Relaxed structures from a DFT study of O on Ge's site at the I3 (T2) stacking fault on (0001) in Ge (P63/mmc)

They can include metastable forms, forms that only their symmetry keeps from distorting, and reference structures, such as a clean host or a free molecule. Many lattices were held, and may come from another functional. Learned potentials proposed many of the starting structures, and made any amorphous part.

A periodic cell with the fault and a point defect at one site (191 Ge and 1 O atoms), relaxed in r2SCAN:
192
Lattice="11.9986 -6.9274 0 0 13.8548 0 0 0 26.3789" pbc="T T T"
Ge 6.003 -3.464 0.026
Ge 10.003 -3.459 0.03
Ge 0.002 0.001 0.026
Ge 4.001 0.001 0.026
Ge 8 0.001 0.02
Ge 2.001 3.465 0.025
Ge 5.999 3.468 0.03
Ge 9.998 3.464 0.026
Ge 0.001 6.926 0.031
Ge 4.001 6.926 0.03
Ge 8.001 6.929 0.02
Ge 2.001 10.391 0.027
Ge 10.006 -3.471 2.506
Ge 4.001 -0.013 2.499
Ge 8 -0.013 2.492
Ge 2 3.449 2.498
Ge 9.995 3.447 2.498
Ge 5.993 3.456 2.506
Ge 0.002 6.906 2.507
Ge 3.998 6.906 2.507
Ge 8 6.914 2.492
Ge 2 10.377 2.498
Ge 6.004 10.374 2.498
Ge -0.001 13.842 2.499
Ge 8.001 -2.322 3.329
Ge 1.999 1.14 3.331
Ge 6.001 1.142 3.327
Ge 9.998 1.133 3.329
Ge 7.996 4.606 3.329
Ge 11.995 4.601 3.324
Ge 1.999 8.066 3.332
Ge 5.999 8.06 3.329
Ge 9.996 8.07 3.327
Ge 4.002 11.528 3.324
Ge 0.012 4.596 3.358
Ge 3.987 4.596 3.358
Ge 8.002 -2.331 5.801
Ge 1.998 1.12 5.804
Ge 5.998 1.136 5.799
Ge 9.995 1.113 5.801
Ge 0.025 4.574 5.844
Ge 3.973 4.573 5.844
Ge 7.994 4.597 5.801
Ge 11.99 4.584 5.793
Ge 6.001 8.041 5.801
Ge 1.998 8.053 5.805
Ge 9.997 8.064 5.799
Ge 4.005 11.512 5.793
Ge 10.001 -3.484 6.641
Ge 4.002 -0.032 6.617
Ge 7.988 -0.024 6.643
Ge 5.997 3.443 6.641
Ge 9.989 3.424 6.616
Ge 0.002 6.896 6.644
Ge 3.996 6.895 6.643
Ge 8.009 6.904 6.644
Ge 11.995 6.895 6.617
Ge 1.999 10.367 6.62
Ge 6.009 10.352 6.615
Ge 2 3.383 6.746
Ge 10.013 -3.492 9.115
Ge 4.044 -0.078 9.084
Ge 7.981 -0.035 9.123
Ge 5.985 3.436 9.114
Ge 9.969 3.392 9.083
Ge 11.953 6.849 9.083
Ge 0.01 6.88 9.119
Ge 3.989 6.88 9.119
Ge 8.016 6.892 9.123
Ge 6.028 10.32 9.081
Ge 1.999 10.363 9.09
Ge 2 3.306 9.278
Ge 8.001 -2.348 9.93
Ge 9.991 1.098 9.937
Ge 11.956 4.545 9.892
Ge 7.995 4.58 9.931
Ge 6.005 8.026 9.936
Ge 1.999 8.063 9.928
Ge 4.04 11.473 9.891
Ge 1.998 0.866 10.03
Ge 5.981 1.134 9.96
Ge 0.011 4.576 9.972
Ge 3.987 4.575 9.972
Ge 10.014 8.061 9.96
O 1.996 0.401 11.826
Ge 4.049 -2.322 12.331
Ge 11.947 4.602 12.333
Ge 10.194 -5.72 12.411
Ge 8.004 -2.297 12.38
Ge 5.801 1.208 12.411
Ge 9.949 1.154 12.388
Ge 0.018 4.624 12.419
Ge 3.981 4.624 12.419
Ge 7.991 4.632 12.381
Ge 2 8.118 12.375
Ge 6.047 8.088 12.387
Ge 1.999 -1.111 12.908
Ge 8.089 -4.606 13.209
Ge 9.998 -1.153 13.229
Ge 5.997 -1.115 13.194
Ge 0.327 2.33 13.239
Ge 3.67 2.33 13.238
Ge 7.906 2.321 13.208
Ge 11.979 2.318 13.207
Ge 2.001 5.832 13.205
Ge 5.999 5.779 13.227
Ge 9.999 5.811 13.194
Ge 4.023 9.25 13.208
Ge 2 -1.002 15.499
Ge 8.017 -4.583 15.68
Ge 6 -1.129 15.668
Ge 10 -1.117 15.695
Ge 7.983 2.344 15.679
Ge 0.013 2.374 15.687
Ge 3.99 2.375 15.685
Ge 2.001 5.824 15.683
Ge 6.001 5.812 15.694
Ge 10 5.798 15.668
Ge 0.004 9.287 15.677
Ge 3.999 9.287 15.678
Ge 3.955 -2.232 16.438
Ge 0.047 11.623 16.438
Ge 10.015 -5.747 16.499
Ge 8.001 -2.275 16.514
Ge 2.002 1.225 16.55
Ge 5.986 1.181 16.499
Ge 9.997 1.201 16.505
Ge 0.009 4.67 16.528
Ge 3.995 4.67 16.527
Ge 8 4.652 16.513
Ge 2.001 8.128 16.508
Ge 6.004 8.128 16.506
Ge 3.981 -2.265 18.916
Ge 0.021 11.589 18.915
Ge 10.01 -5.746 18.956
Ge 7.999 -2.281 18.964
Ge 2.002 1.173 18.991
Ge 5.992 1.182 18.956
Ge 9.999 1.186 18.958
Ge 8.002 4.647 18.964
Ge 0.006 4.652 18.977
Ge 3.997 4.652 18.976
Ge 2.001 8.118 18.962
Ge 6.002 8.114 18.959
Ge 5.984 -3.426 19.767
Ge 10.002 -3.438 19.789
Ge 0.001 0.022 19.799
Ge 4.004 0.022 19.8
Ge 7.998 0.031 19.787
Ge 2.003 3.488 19.802
Ge 6.001 3.49 19.788
Ge 10.018 3.501 19.766
Ge 0.003 6.962 19.795
Ge 4 6.962 19.795
Ge 8.005 6.959 19.787
Ge 2.002 10.428 19.78
Ge 5.993 -3.441 22.251
Ge 10.001 -3.448 22.265
Ge 0 0.014 22.272
Ge 4.004 0.014 22.272
Ge 8.001 0.019 22.264
Ge 2.002 3.481 22.274
Ge 6.001 3.48 22.264
Ge 10.008 3.486 22.25
Ge 0.003 6.948 22.269
Ge 4 6.948 22.269
Ge 8.001 6.947 22.264
Ge 2.002 10.413 22.26
Ge 9.999 -5.757 23.101
Ge 3.999 -2.295 23.102
Ge 7.997 -2.295 23.092
Ge 2.001 1.168 23.1
Ge 6.001 1.171 23.101
Ge 10 1.175 23.094
Ge 0 4.635 23.1
Ge 4.002 4.635 23.099
Ge 8.003 4.632 23.091
Ge 2.001 8.101 23.101
Ge 6 8.102 23.094
Ge 0.002 11.559 23.102
Ge 10.001 -5.768 25.574
Ge 4.001 -2.309 25.575
Ge 7.999 -2.308 25.568
Ge 2.001 1.156 25.573
Ge 5.999 1.159 25.574
Ge 10 1.158 25.57
Ge 0.001 4.621 25.572
Ge 4 4.621 25.572
Ge 8 4.619 25.568
Ge 2 8.083 25.576
Ge 5.999 8.085 25.57
Ge 0 11.546 25.575

A periodic cell with the fault and a point defect at one site (191 Ge and 1 O atoms), relaxed in r2SCAN:
192
Lattice="11.9986 -6.9274 0 0 13.8548 0 0 0 26.3789" pbc="T T T"
Ge 11.993 -6.924 0.022
Ge 5.991 -3.459 0.027
Ge 9.992 -3.46 0.024
Ge 3.996 0.003 0.02
Ge 7.992 0.006 0.027
Ge 11.994 0.005 0.025
Ge 1.995 3.468 0.022
Ge 5.995 3.464 0.028
Ge 9.994 3.468 0.02
Ge 3.995 6.93 0.02
Ge 7.993 6.93 0.025
Ge 1.998 10.396 0.028
Ge 9.982 -3.454 2.495
Ge 5.977 -3.449 2.504
Ge 3.982 0.01 2.492
Ge 7.975 0.012 2.504
Ge 11.981 0.014 2.497
Ge 1.985 3.475 2.494
Ge 5.981 3.465 2.505
Ge 9.983 3.475 2.492
Ge 3.982 6.936 2.493
Ge 7.979 6.935 2.497
Ge 11.982 6.935 2.494
Ge 1.989 10.405 2.505
Ge 7.98 -2.299 3.329
Ge 11.98 -2.298 3.323
Ge 1.982 1.164 3.32
Ge 9.976 1.168 3.326
Ge 3.981 4.627 3.332
Ge 7.98 4.624 3.327
Ge 11.98 4.628 3.332
Ge 1.984 8.093 3.327
Ge 5.976 8.094 3.325
Ge 9.979 8.09 3.323
Ge 3.979 -2.285 3.354
Ge 5.967 1.158 3.355
Ge 3.969 -2.265 5.84
Ge 7.97 -2.294 5.8
Ge 11.968 -2.29 5.794
Ge 1.972 1.171 5.789
Ge 5.945 1.157 5.841
Ge 9.965 1.178 5.797
Ge 3.973 4.625 5.808
Ge 7.974 4.629 5.798
Ge 11.979 4.637 5.807
Ge 1.977 8.098 5.798
Ge 5.961 8.098 5.796
Ge 9.967 8.097 5.794
Ge 11.975 -6.899 6.622
Ge 5.97 -3.445 6.635
Ge 9.971 -3.447 6.621
Ge 7.969 0.016 6.635
Ge 11.968 0.026 6.614
Ge 1.962 3.471 6.623
Ge 5.977 3.474 6.64
Ge 9.979 3.486 6.638
Ge 3.97 6.934 6.638
Ge 7.961 6.942 6.614
Ge 1.98 10.406 6.64
Ge 3.927 0.042 6.739
Ge 11.965 -6.874 9.1
Ge 9.98 -3.452 9.092
Ge 5.963 -3.431 9.108
Ge 7.951 0.015 9.109
Ge 11.948 0.055 9.081
Ge 1.939 3.471 9.1
Ge 5.966 3.47 9.115
Ge 9.979 3.505 9.116
Ge 3.951 6.924 9.115
Ge 7.926 6.944 9.08
Ge 1.978 10.418 9.115
Ge 3.818 0.106 9.272
Ge 3.967 -2.258 9.94
Ge 7.982 -2.3 9.917
Ge 11.966 -2.242 9.89
Ge 5.938 1.158 9.941
Ge 9.953 1.194 9.928
Ge 3.947 4.601 9.928
Ge 7.963 4.639 9.923
Ge 11.986 4.673 9.927
Ge 1.963 8.103 9.924
Ge 5.94 8.1 9.927
Ge 9.924 8.076 9.889
Ge 1.764 1.293 10.236
Ge 10.007 -5.775 12.332
Ge 0.005 4.607 12.333
Ge 4.069 -2.336 12.383
Ge 8.039 -2.334 12.365
Ge 6.059 1.107 12.383
Ge 10.053 1.195 12.379
Ge 3.908 4.431 12.381
Ge 8.011 4.611 12.373
Ge 5.989 8.013 12.378
Ge 2.013 8.074 12.373
Ge 0.116 11.718 12.38
O 2.685 0.759 12.902
Ge 0.156 2.215 12.881
Ge 6.063 -1.192 13.211
Ge 10.026 -1.151 13.199
Ge 8.028 2.307 13.215
Ge 1.994 5.749 13.19
Ge 5.945 5.659 13.196
Ge 10.015 5.787 13.19
Ge 4.016 9.212 13.215
Ge 8.007 9.209 13.198
Ge 0.071 9.338 13.194
Ge 2.231 -1.002 13.295
Ge 3.984 2.031 13.294
Ge 0.086 2.26 15.467
Ge 8.035 -4.637 15.669
Ge 2.047 -1.156 15.744
Ge 6.036 -1.175 15.687
Ge 10.034 -1.177 15.669
Ge 4.025 2.27 15.742
Ge 8.029 2.294 15.686
Ge 6.017 5.744 15.672
Ge 2.018 5.761 15.665
Ge 10.019 5.763 15.665
Ge 0.034 9.236 15.671
Ge 4.027 9.219 15.686
Ge 10.073 -5.771 16.437
Ge 0.036 4.553 16.438
Ge 4.043 -2.332 16.53
Ge 8.036 -2.329 16.505
Ge 6.042 1.13 16.531
Ge 10.037 1.138 16.497
Ge 2.005 1.153 16.538
Ge 4.017 4.604 16.505
Ge 8.026 4.605 16.506
Ge 2.025 8.067 16.506
Ge 6.033 8.059 16.498
Ge 0.022 11.539 16.505
Ge 10.043 -5.775 18.914
Ge 0.023 4.58 18.915
Ge 4.028 -2.326 18.978
Ge 8.025 -2.325 18.959
Ge 2.01 1.148 18.985
Ge 6.029 1.138 18.978
Ge 10.025 1.14 18.952
Ge 4.015 4.604 18.96
Ge 8.022 4.606 18.958
Ge 2.021 8.069 18.958
Ge 6.024 8.066 18.953
Ge 0.02 11.539 18.96
Ge 6.028 -3.481 19.793
Ge 10.026 -3.479 19.778
Ge 4.02 -0.01 19.792
Ge 8.029 -0.016 19.793
Ge 2.016 3.457 19.797
Ge 6.019 3.455 19.789
Ge 10.022 3.45 19.787
Ge 0.023 6.898 19.763
Ge 4.023 6.915 19.787
Ge 8.036 6.923 19.763
Ge 2.017 10.38 19.788
Ge 0.015 13.845 19.797
Ge 0.011 6.915 22.247
Ge 8.017 6.926 22.247
Ge 6.013 -3.471 22.266
Ge 10.013 -3.47 22.258
Ge 0.006 -0.005 22.27
Ge 4.009 -0.004 22.266
Ge 8.013 -0.007 22.266
Ge 2.008 3.463 22.27
Ge 6.01 3.461 22.263
Ge 10.009 3.456 22.263
Ge 4.012 6.924 22.263
Ge 2.009 10.385 22.263
Ge 10.006 -5.776 23.099
Ge 8.01 -2.315 23.098
Ge 10.011 1.147 23.094
Ge 2.007 1.151 23.097
Ge 6.009 1.151 23.095
Ge 0.006 4.614 23.099
Ge 4.009 4.615 23.098
Ge 8.008 4.617 23.091
Ge 2.005 8.075 23.092
Ge 6.012 8.075 23.094
Ge 0.008 11.539 23.098
Ge 4.008 11.539 23.095
Ge 3.995 -2.308 25.568
Ge 7.992 -2.306 25.573
Ge 11.992 -2.305 25.571
Ge 1.995 1.157 25.57
Ge 5.995 1.156 25.567
Ge 9.995 1.155 25.569
Ge 3.996 4.619 25.57
Ge 7.993 4.62 25.567
Ge 11.996 4.619 25.57
Ge 1.994 8.084 25.568
Ge 5.996 8.084 25.569
Ge 9.992 8.084 25.571

A periodic cell with the fault and a point defect at one site (191 Ge and 1 O atoms), relaxed in r2SCAN:
192
Lattice="11.9986 -6.9274 0 0 13.8548 0 0 0 26.3789" pbc="T T T"
Ge 6.001 -3.465 0.036
Ge 10.001 -3.463 0.03
Ge 4.007 -0.003 0.014
Ge 8.002 0.001 0.036
Ge 2.001 3.471 0.014
Ge 6.001 3.464 0.031
Ge 10 3.462 0.035
Ge 0.001 6.929 0.036
Ge 4.002 6.929 0.036
Ge 7.999 6.928 0.035
Ge 11.994 6.924 0.014
Ge 2.001 10.391 0.031
Ge 9.998 -3.462 2.502
Ge 4.009 -0.005 2.48
Ge 8.002 0.002 2.509
Ge 2.001 3.473 2.48
Ge 6.002 3.464 2.502
Ge 10.001 3.461 2.508
Ge -0.001 6.928 2.509
Ge 4.003 6.927 2.509
Ge 7.999 6.929 2.508
Ge 11.992 6.923 2.479
Ge 2.001 10.389 2.502
Ge 6 10.389 2.509
Ge 10.002 -5.772 3.331
Ge 3.997 -2.308 3.332
Ge 7.997 -2.309 3.337
Ge 2 1.154 3.264
Ge 5.996 1.155 3.332
Ge 0.001 4.614 3.332
Ge 3.999 4.614 3.332
Ge 8.002 4.619 3.337
Ge 2 8.078 3.337
Ge 0.003 11.547 3.331
Ge 9.999 1.154 3.351
Ge 5.999 8.081 3.351
Ge 1.999 1.154 5.711
Ge 10.001 -5.77 5.804
Ge 7.994 -2.307 5.81
Ge 5.995 1.157 5.805
Ge 9.998 1.153 5.829
Ge -0.001 4.613 5.805
Ge 4 4.613 5.805
Ge 8.003 4.62 5.809
Ge 1.999 8.076 5.81
Ge 5.998 8.081 5.829
Ge 0.004 11.545 5.804
Ge 3.995 11.546 5.805
Ge 5.993 -3.455 6.647
Ge 9.996 -3.461 6.637
Ge 0.029 0.016 6.601
Ge 3.97 0.017 6.605
Ge 7.987 0.001 6.648
Ge 2 3.429 6.604
Ge 6.004 3.466 6.637
Ge 10.007 3.473 6.647
Ge 0.005 6.917 6.647
Ge 3.995 6.916 6.648
Ge 8.011 6.929 6.647
Ge 2.001 10.387 6.637
Ge 9.977 -3.45 9.109
Ge 5.944 -3.408 9.12
Ge 7.921 0.02 9.121
Ge 0.241 0.139 9.066
Ge 3.757 0.14 9.071
Ge 2 3.183 9.07
Ge 6.023 3.477 9.108
Ge 10.055 3.521 9.119
Ge 3.978 6.849 9.121
Ge 0.021 6.851 9.12
Ge 8.077 6.947 9.119
Ge 2 10.365 9.11
O 1.994 1.151 9.179
Ge 9.999 1.155 9.938
Ge 6 8.081 9.938
Ge 10.122 -5.74 9.956
Ge 7.975 -2.296 9.952
Ge 3.909 -2.22 9.956
Ge 5.875 1.189 9.957
Ge 0.032 4.495 9.956
Ge 3.967 4.493 9.957
Ge 8.022 4.631 9.951
Ge 1.999 8.055 9.952
Ge 0.09 11.636 9.956
Ge 2.003 1.156 12.179
Ge 10.043 -5.754 12.413
Ge 3.962 -2.281 12.414
Ge 7.993 -2.304 12.401
Ge 5.957 1.174 12.415
Ge 10 1.155 12.391
Ge 0.005 4.572 12.414
Ge 3.995 4.571 12.415
Ge 8.006 4.622 12.401
Ge 2.001 8.074 12.401
Ge 6.001 8.083 12.391
Ge 0.038 11.575 12.414
Ge 8.011 -4.623 13.206
Ge 10.008 -1.162 13.206
Ge 1.999 -1.067 13.243
Ge 5.987 -1.148 13.212
Ge 0.076 2.265 13.243
Ge 3.923 2.265 13.247
Ge 7.988 2.304 13.206
Ge 1.999 5.759 13.212
Ge 5.989 5.766 13.206
Ge 10.009 5.779 13.212
Ge 0.002 9.249 13.206
Ge 3.998 9.248 13.206
Ge 8.004 -4.621 15.688
Ge 5.998 -1.153 15.693
Ge 10.004 -1.157 15.688
Ge 2.001 -1.148 15.714
Ge 0.006 2.306 15.713
Ge 3.995 2.306 15.716
Ge 7.995 2.306 15.688
Ge 2 5.771 15.693
Ge 5.994 5.771 15.688
Ge 10.001 5.774 15.693
Ge 0 9.243 15.688
Ge 4 9.243 15.688
Ge 10.002 -5.773 16.526
Ge 4.001 -2.306 16.526
Ge 8.002 -2.309 16.512
Ge 5.999 1.154 16.527
Ge 10 1.155 16.511
Ge 0.004 4.618 16.526
Ge 3.998 4.619 16.527
Ge 7.999 4.618 16.512
Ge 2.001 8.084 16.512
Ge 6 8.083 16.511
Ge 0.001 11.549 16.526
Ge 2.001 1.155 16.55
Ge 4.002 -2.31 18.978
Ge 8 -2.31 18.968
Ge 2 1.154 18.992
Ge 6.001 1.152 18.978
Ge 9.999 1.154 18.967
Ge 0.001 4.621 18.978
Ge 3.998 4.621 18.978
Ge 7.997 4.617 18.968
Ge 11.995 4.618 18.978
Ge 2 8.083 18.968
Ge 5.999 8.082 18.967
Ge 9.997 8.079 18.977
Ge 6.004 -3.465 19.799
Ge 9.999 -3.464 19.799
Ge 4.002 -0.001 19.808
Ge 8.003 -0.002 19.8
Ge 2 3.466 19.808
Ge 6 3.464 19.799
Ge 9.996 3.462 19.799
Ge 0.001 6.932 19.799
Ge 4 6.932 19.8
Ge 7.996 6.925 19.799
Ge 2 10.391 19.799
Ge -0.001 13.854 19.808
Ge 6.004 -3.465 22.274
Ge 9.999 -3.462 22.273
Ge 4.004 -0.001 22.279
Ge 8.004 -0.001 22.274
Ge 2.001 3.467 22.279
Ge 6.003 3.465 22.274
Ge 9.998 3.462 22.274
Ge 0.001 6.931 22.274
Ge 4.001 6.931 22.274
Ge 7.998 6.926 22.274
Ge 2.001 10.39 22.273
Ge -0.001 13.854 22.279
Ge 7.999 -2.309 23.109
Ge 11.996 -2.306 23.104
Ge 2 1.154 23.104
Ge 6.004 1.155 23.104
Ge 9.999 1.154 23.109
Ge 4.003 4.621 23.104
Ge 8 4.618 23.109
Ge 2 8.081 23.109
Ge 6 8.082 23.109
Ge 9.995 8.083 23.104
Ge -0.001 11.541 23.104
Ge 4.002 11.542 23.104
Ge 7.999 -2.309 25.581
Ge 11.995 -2.305 25.574
Ge 2 1.154 25.575
Ge 6.005 1.155 25.574
Ge 9.999 1.154 25.581
Ge 4.004 4.622 25.574
Ge 8 4.618 25.581
Ge 11.997 4.613 25.574
Ge 2 8.081 25.582
Ge 6 8.082 25.581
Ge 9.994 8.083 25.574
Ge 4.002 11.54 25.574

A periodic cell with the fault and a point defect at one site (191 Ge and 1 O atoms), relaxed in r2SCAN:
192
Lattice="11.9986 -6.9274 0 0 13.8548 0 0 0 26.3789" pbc="T T T"
Ge 9.986 -3.47 0.026
Ge 3.984 -0.01 0.019
Ge 7.979 -0.007 0.03
Ge 11.983 -0.015 0.033
Ge 1.984 3.455 0.019
Ge 5.98 3.452 0.03
Ge 9.983 3.452 0.022
Ge 3.984 6.913 0.03
Ge 7.982 6.919 0.022
Ge 11.98 6.916 0.016
Ge 1.989 10.382 0.026
Ge 5.979 10.385 0.033
Ge 9.986 -3.474 2.501
Ge 3.977 -0.01 2.491
Ge 7.969 -0.011 2.509
Ge 11.979 -0.025 2.512
Ge 1.98 3.449 2.491
Ge 5.972 3.448 2.509
Ge 9.978 3.447 2.495
Ge 3.975 6.906 2.509
Ge 7.975 6.917 2.495
Ge 11.971 6.911 2.485
Ge 1.985 10.384 2.501
Ge 5.969 10.386 2.512
Ge 7.979 -2.324 3.329
Ge 1.972 1.138 3.307
Ge 9.975 1.136 3.331
Ge 7.976 4.605 3.322
Ge 11.976 4.602 3.324
Ge 1.977 8.071 3.329
Ge 5.972 8.07 3.331
Ge 9.974 8.07 3.324
Ge 11.991 -2.338 3.36
Ge 5.962 1.139 3.356
Ge 3.968 4.593 3.356
Ge 3.971 11.553 3.36
Ge 7.973 -2.328 5.8
Ge 1.906 1.1 5.767
Ge 5.938 1.142 5.844
Ge 9.964 1.128 5.803
Ge 3.958 4.571 5.844
Ge 7.982 4.608 5.791
Ge 11.972 4.599 5.793
Ge 1.971 8.068 5.8
Ge 5.959 8.064 5.803
Ge 9.97 8.068 5.793
Ge -0.001 4.575 5.852
Ge 3.961 11.566 5.851
Ge 9.97 -3.482 6.639
Ge 7.955 -0.02 6.632
Ge 11.977 -0.026 6.631
Ge 9.976 3.442 6.622
Ge 5.991 3.458 6.643
Ge 3.961 6.899 6.632
Ge 7.969 6.918 6.622
Ge 1.97 10.375 6.639
Ge 5.966 10.384 6.631
Ge 3.898 0.038 6.719
Ge 1.983 3.356 6.719
Ge 11.924 6.884 6.679
Ge 9.973 -3.517 9.111
Ge 5.938 -3.412 9.098
Ge 7.966 -0.026 9.1
Ge 0.17 0.097 9.132
Ge 9.996 3.441 9.089
Ge 6.013 3.471 9.114
Ge 0.014 6.848 9.098
Ge 3.962 6.911 9.1
Ge 7.979 6.935 9.089
Ge 1.941 10.394 9.111
Ge 3.843 0.182 9.251
Ge 2.08 3.237 9.251
Ge 7.982 -2.327 9.93
Ge 3.908 -2.234 9.941
Ge 9.995 1.111 9.919
Ge 0.02 4.501 9.942
Ge 8.008 4.623 9.925
Ge 11.955 4.684 9.874
Ge 10.035 8.011 9.874
Ge 1.976 8.076 9.93
Ge 5.96 8.1 9.919
Ge 5.987 1.174 9.951
Ge 4.011 4.597 9.951
O 2.649 1.53 10.244
Ge 2.131 1.23 12.153
Ge 10.009 -5.777 12.323
Ge 0.002 11.556 12.323
Ge 4.013 -2.314 12.379
Ge 8.005 -2.301 12.377
Ge 6.04 1.17 12.392
Ge 10.022 1.161 12.371
Ge 0.003 4.632 12.379
Ge 4.034 4.646 12.392
Ge 8.02 4.63 12.376
Ge 2.01 8.083 12.377
Ge 6.016 8.098 12.371
Ge 2.011 -1.102 13.077
Ge 0.051 2.293 13.078
Ge 8.026 -4.611 13.191
Ge 6.009 -1.145 13.204
Ge 10.003 -1.145 13.204
Ge 4.051 2.339 13.199
Ge 8.035 2.324 13.21
Ge 2.013 5.776 13.204
Ge 6.03 5.796 13.21
Ge 10.02 5.785 13.195
Ge 4.01 9.234 13.204
Ge 0.02 9.256 13.191
Ge 2.007 -1.11 15.598
Ge 0.043 2.293 15.598
Ge 8.016 -4.614 15.669
Ge 6.01 -1.151 15.679
Ge 10.009 -1.15 15.678
Ge 4.009 2.314 15.677
Ge 8.016 2.315 15.684
Ge 2.009 5.78 15.679
Ge 6.013 5.784 15.684
Ge 10.006 5.777 15.669
Ge 0.012 9.249 15.669
Ge 4.009 9.243 15.678
Ge 10.028 -5.764 16.474
Ge 3.992 -2.291 16.473
Ge 8.011 -2.306 16.504
Ge 2.015 1.163 16.5
Ge 6.013 1.16 16.503
Ge 10.016 1.161 16.507
Ge 0.012 4.602 16.473
Ge 4.011 4.627 16.503
Ge 8.011 4.625 16.51
Ge 2.008 8.09 16.504
Ge 6.014 8.094 16.507
Ge 0.023 11.566 16.474
Ge 10.012 -5.766 18.938
Ge 3.99 -2.302 18.937
Ge 0.002 4.606 18.937
Ge 0.012 11.553 18.938
Ge 8.002 -2.308 18.957
Ge 2.002 1.155 18.956
Ge 6.003 1.158 18.957
Ge 10.005 1.156 18.959
Ge 4.005 4.62 18.957
Ge 8.004 4.621 18.961
Ge 2.002 8.083 18.956
Ge 6.004 8.087 18.959
Ge 5.995 -3.456 19.776
Ge 10.002 -3.464 19.783
Ge 0.003 0.002 19.782
Ge 4.003 0.001 19.781
Ge 8.003 0.002 19.786
Ge 2.003 3.465 19.781
Ge 6.004 3.466 19.788
Ge 10.01 3.468 19.778
Ge 0.005 6.919 19.776
Ge 4.003 6.93 19.786
Ge 8.009 6.934 19.778
Ge 2.001 10.393 19.783
Ge 9.992 -3.468 22.26
Ge 3.993 -0.004 22.258
Ge 7.994 -0.004 22.263
Ge 11.993 -0.008 22.256
Ge 1.993 3.459 22.258
Ge 5.994 3.46 22.263
Ge 9.996 3.46 22.258
Ge 3.994 6.924 22.263
Ge 7.994 6.926 22.259
Ge 11.992 6.923 22.26
Ge 1.993 10.386 22.26
Ge 5.99 10.39 22.256
Ge 7.989 -2.314 23.097
Ge 11.99 -2.315 23.093
Ge 1.992 1.15 23.092
Ge 5.991 1.15 23.094
Ge 9.993 1.148 23.095
Ge 3.992 4.613 23.094
Ge 7.992 4.614 23.094
Ge 11.992 4.613 23.094
Ge 1.99 8.075 23.097
Ge 5.991 8.08 23.095
Ge 9.991 8.078 23.094
Ge 3.99 11.541 23.093
Ge 7.981 -2.318 25.576
Ge 11.983 -2.318 25.566
Ge 1.983 1.144 25.566
Ge 5.983 1.146 25.568
Ge 9.984 1.141 25.573
Ge 3.984 4.608 25.568
Ge 7.982 4.608 25.571
Ge 11.984 4.606 25.568
Ge 1.984 8.07 25.576
Ge 5.98 8.075 25.573
Ge 9.981 8.075 25.568
Ge 3.984 11.536 25.566
